First-principles data

Within GGA-PBEsol, MoSnO4 [P2_13] ((001)-plane biaxial strain: +1.5%) is found to have a calculated E_gap of 2.99 eV.